DFT results

gaseous TaF5(OMe2), name: (dimethyl ether)pentafluorotantalum / ωB97M-V//ωB97X-D3(BJ) (remark: not checked against measurements) / vertical ionization energy 11.94 eV / ionization energy (adiabatic, cation in loosely held pieces) 10.55 eV / adiabatic electron affinity 0.51 eV / vertical detachment energy of the anion 1.39 eV
gaseous Al(iPr)Cl2, name: dichloro(isopropyl)aluminium / PBE0-D3(BJ)//ωB97X-D3(BJ) / vertical ionization energy 9.79 eV / IP_ad 8.83 eV
gaseous FeI2(CO)3, name: tricarbonyldiiodoiron / r2SCAN-D4//ωB97X-D3(BJ) (remark: not checked against measurements; a ground state's spin is unsure) / vertical ionization energy 8.01 eV / adiabatic electron affinity 3.73 eV
gaseous ZnEt(nPr), name: ethyl(propyl)zinc / r2SCAN-D4//ωB97X-D3(BJ) (remark: this method's mean absolute error is over its lab check's limit) / vertical ionization energy 8.22 eV
gaseous SiOF2, name: difluorooxosilicon / B2GP-PLYP-D3(BJ)//ωB97X-D3(BJ) / vertical ionization energy 12.23 eV / IP_ad 11.63 eV
gaseous WCl5(SH), name: pentachloro(sulfanyl)tungsten / r2SCAN-D4//ωB97X-D3(BJ) (remark: not checked against measurements) / vertical ionization energy 9.69 eV / IP_ad 9.01 eV / vertical EA 3.43 eV / adiabatic electron affinity 3.79 eV / vertical detachment energy of the anion 3.88 eV
gaseous MgCl(OtBu), name: (tert-butoxo)chloromagnesium / r2SCAN-D4//ωB97X-D3(BJ) (remark: not checked against measurements) / vertical ionization energy 9.12 eV / IP_ad 8.72 eV / vertical EA 0.33 eV / adiabatic electron affinity 0.89 eV / vertical detachment energy of the anion 1.74 eV
gaseous Fe(CO)3(NH3), name: amminetricarbonyliron / B2GP-PLYP-D3(BJ)//ωB97X-D3(BJ) (remark: not checked against measurements; spin-contaminated) / vertical ionization energy 6.83 eV / vertical EA 0.12 eV / adiabatic electron affinity 0.34 eV / vertical detachment energy of the anion 0.68 eV